First-principles data

cubic BAs (F-43m), Ni on B's site, net spin 3 μB at charge 0 and 2 μB at charge -1 by r2SCAN meta-GGA (remark: this method missed its lab check) => transition level above valence band (0/-1) 0.55 eV, transition level below conduction band (0/-1) 0.82 eV
3C-SiC (F-43m), W on the Si site, net magnetization 0 μB (q = +2), 1 μB (q = +1) by HISS + one-dimensional multiphonon theory with HSE06 coupling (remark: other routes probably dominate; such values missed their lab check badly, and real capture can be far faster) => direct multiphonon capture cross-section at 300 K (hole capture at charge +1) 1.7e-24 cm²
reaction Ru(CO)5* → Ru(CO)4* + CO* on Al-terminated RuAl(100) precovered with 6.2 CO per nm², simulation cell of 1.61 nm² in the surface plane by r2SCAN+rVV10//rev-vdW-DF2 (remark: the same calculation in rev-vdW-DF2 missed its lab check on clean surfaces' barriers) => activation barrier from the adsorbed reactant 0.48 eV, energy of the transition state less that on the clean surface, both relative to the gas -0.13 eV
oxygen vacancy in amorphous Sn–Zn–O (Sn:Zn = 1:2), mean of the values at the individual sites by HSE06 + transition-state theory with r2SCAN prefactors (remark: a learned potential made the glass; not checked against measurements) => log10 of the lowest-barrier hop's rate per second (charge +2, the vacancy moves, at 100 °C) 6.0, log10 of the lowest-barrier hop's rate per second (charge +2, the vacancy moves, at 250 °C) 8.0, log10 of the lowest-barrier hop's rate per second (charge +2, the vacancy moves, at 400 °C) 9.0
quartz (SiO2) (P3_221), Li-Al pair (Li_i–Al_Si), charge +1, spin 1/2, about C1 symmetry, nucleus: Al with 4 O at 1.67 to 1.82 Å and 1 Li at 2.58 Å, part of the defect, 1.82 Å from the atom with the most spin by DD-PBE0 on HSE06 geometries (remark: HSE06, which gave the structure, may spread the hole too far) => quadrupole coupling eQVzz/h of ²⁷Al -13.0 MHz, net spin on the atom (in its Voronoi cell) -0.006 electrons
amorphous Ga-Zn mixed oxide with a molar Ga-to-Zn ratio of 1:5, Zn atom (bonded to 4 O; to 5 O without the defect; 3.95 Å from the defect) at an O vacancy holding two H (charge +2; as one H on metal and a hydroxyl; the missing O was bonded to 2 Ga and 1 Zn; nearest metals Ga at 1.7 Å, Zn at 2.0 Å, Ga at 2.9 Å, Zn at 3.0 Å and Ga at 3.3 Å) by HSE06 on r2SCAN geometries (remark: such values missed their lab check; a learned potential made the glass) => quadrupole coupling C_Q of ⁶⁷Zn -24.1 MHz
amorphous oxide with a metal composition of In:Ga:Zn = 4:1:1, O atom (bonded to 3 In and 1 Ga; 3.18 Å from the defect) at interstitial H (charge -1; as a hydroxyl; nearest metals In at 2.6 Å, In at 2.7 Å, In at 2.8 Å, Zn at 3.2 Å and In at 3.2 Å) by r2SCAN meta-GGA (remark: such values missed their lab check; a learned potential made the glass; it may ionize in a larger cell; metals trap two of the electrons, and in HSE06 such forms are almost never as stable as charge +1) => quadrupole coupling C_Q of ¹⁷O 2.29 MHz, field-gradient asymmetry η 0.65
diffusion of the pair of substitutional Mn and a vacancy on Si sites along the (114)[1-10] symmetric tilt grain boundary in C11b MoSi2 by RPBE (remark: not checked against measurements) => migration barrier (along [1-10]) 1.92 eV
formation of Al(N(CH3)2)2Cl* and NiCl* from Al(N(CH3)2)2* and NiCl2* on the Al termination of Ni2Al3(10-11) by harmonic transition-state theory on r2SCAN+rVV10//rev-vdW-DF2 (remark: the same calculation in rev-vdW-DF2 missed its lab check on barriers) => log10 of the forward rate constant in s⁻¹ (200 °C, per site at unit coverages) 4.2, log10 of the forward rate constant in s⁻¹ (300 °C, per site at unit coverages) 5.6, log10 of the forward rate constant in s⁻¹ (400 °C, per site at unit coverages) 6.6, log10 of the backward rate constant in s⁻¹ (300 °C, per site at unit coverages) 1.9
monoclinic HfO2 (P21/c), Ba on Hf's site next to Ti on Hf's site, charge -3, spin 1/2, about C1 symmetry, nucleus: Hf with 7 O at 2.06 to 2.21 Å, 3.2 Å from the atom with the most spin by HSE06 hybrid DFT => net spin on the atom (in its Voronoi cell) 0.001 electrons
splitting by OH⁻ dissolved in water of the Si-Si bond between adjacent SiH2 units of the ring SiH2(SiH2)4 (a cluster standing in for amorphous silicon), explicit solvation by 3 further H2O, 1 mol dm⁻³ etchant, by an associative mechanism by ωB97M-V/SMD//B3LYP-D4 (remark: this method missed its lab check) => gas-phase electronic part of the Gibbs energy barrier at 25 °C -85.9 kJ/mol, continuum solvation part of the Gibbs energy barrier at 25 °C 73.1 kJ/mol, zero-point part of the Gibbs energy barrier at 25 °C 10.9 kJ/mol, thermal enthalpy part of the Gibbs energy barrier at 25 °C -0.2 kJ/mol, entropic (-TΔS) part of the Gibbs energy barrier at 25 °C 55.3 kJ/mol
single Mg adatom at an A step (with a square microfacet) of Ni(111) by transition-state theory on r2SCAN+rVV10 with RPBE's prefactor (remark: this method missed its lab check on barriers) => rate per path of hopping along the step's foot (25 °C) 7.8e+09 s⁻¹, rate per path of hopping along the step's foot (100 °C) 2.7e+10 s⁻¹, rate per path of hopping along the step's foot (250 °C) 1.1e+11 s⁻¹
regular O atom (as a self-trapping site) near the interface of amorphous HfO2 on amorphous SiO2, 1.1 Å into the amorphous HfO2 from interface 1, at a site bonded to 2 Hf, Fermi level at the VBM of amorphous HfO2 by HISS (remark: one site in one model; not checked against measurements) => formation energy from the neutral site as built (charge +2) -1.56 eV, formation energy from the neutral site as built (charge +1) -0.60 eV, formation energy from the neutral site as built (charge 0) 0.00 eV
clean InP(110), surface P atom (bonded to 3 In, and to Mo of the adsorbate; 0.3 Å below the adsorbate-free surface's top heavy atom) beside intact adsorbed MoF6, adsorbed at an areal density of 0.68/nm² by r2SCAN on r2SCAN+rVV10 geometries => Bader charge of P (ground state) -0.73 e, Bader charge of P (with the core hole, counting its charge) -0.83 e
HfZrO4 (Pc), Y-Ta pair (Y_Zr–Ta_Hf), ferroelectric orthorhombic phase with alternating (001) planes of Hf and Zr, q = 0 by r2SCAN meta-GGA (remark: such values missed their lab check) => initial-state O 1s binding-energy shift from the perfect crystal (one atom 3.1 Å from the defect's centre, the lower in value of 2 sorts there) -0.31 eV, initial-state O 1s binding-energy shift from the perfect crystal (one atom 3.1 Å from the defect's centre, the higher in value of 2 sorts there) 0.03 eV, initial-state O 1s binding-energy shift from the perfect crystal (one atom 3.3 Å from the defect's centre) -0.26 eV, initial-state O 1s binding-energy shift from the perfect crystal (one atom 3.5 Å from the defect's centre) 0.07 eV, initial-state O 1s binding-energy shift from the perfect crystal (one atom 3.7 Å from the defect's centre) 0.12 eV, initial-state O 1s binding-energy shift from the perfect crystal (one atom 3.8 Å from the defect's centre, the lower in value of 2 sorts there) -0.30 eV
6-layer WS2 with stacking order AbA-CaC-AbA-BcB-AbA-BcB, site order: bottom to top, uppercase = anion by optB86b-vdW (remark: not checked against measurements) => valence band maximum relative to the vacuum above -5.352 eV, conduction band minimum relative to the vacuum above -4.281 eV